Computed values

| Crystal | Symmetry | Case | measured | Functional | Result |
|---|---|---|---|---|---|
| Cs$_{2}$BaSrTe$_{2}$F$_{2}$ | P4mm | at 4.5 GPa | - | DFT (PBEsol) | calculated minimum direct band gap 1.132 eV |
| cubic lead(II) zirconate | Pm-3m | - | - | RS-DDH | calculated minimum direct band gap 3.522 eV; median energy of optical transitions 7.072 eV |
| Al$_{8}$As$_{7}$Sb | R3 | - | - | DFT (PBEsol) | calculated minimum direct band gap 0.147 eV |
| In$_{2}$Ga$_{5}$P$_{5}$Sb$_{2}$ | R3m | - | - | HSE06 hybrid DFT | calculated minimum direct band gap 0.354 eV |
| C$_{10}$H$_{6}$Tl$_{2}$F$_{4}$N$_{4}$ | C2/m | - | - | SCAN0 | calculated minimum direct band gap 3.834 eV |
| Pb2ZrSnO6 | P4/mmm | - | - | GW (G₀W₀@HSE06) | calculated minimum direct band gap 3.561 eV; median energy of optical transitions 7.289 eV |
| CAl$_{4}$Cl$_{6}$O | R3m | - | - | DD-PBE0 | calculated minimum direct band gap 4.242 eV |
| Sr$_{2}$Y$_{2}$O$_{4}$IBr | P4mm | - | - | DFT-LDA | calculated minimum direct band gap 2.609 eV |
| ZnGa$_{2}$S$_{4}$ (zinc gallium sulfide) | P-3m1 | at 4 GPa | - | rev-vdW-DF2 | calculated minimum direct band gap 0.780 eV |
| Bi$_{2}$AsSe$_{2}$ | C2/m | - | - | LC-ωPBE | calculated minimum direct band gap 4.272 eV |
| CsYHgSe3 | Cmcm | -0.75% uniaxial strain along [010] | unstrained CsYHgSe3 (orthorhombic, Cmcm): optical gap 2.54 eV (single crystal, (001) face) | evGW0@r2SCAN | calculated minimum direct band gap 2.740 eV |
| MgSc$_{2}$GeN$_{4}$ | I-42m | -1.5% uniaxial strain along [100], other dimensions held | - | HSE06 hybrid DFT | calculated minimum direct band gap 4.389 eV; E(ε) − E(0) 1.935 meV atom⁻¹; axial stress under uniaxial loading (tensile positive) -3.007 GPa |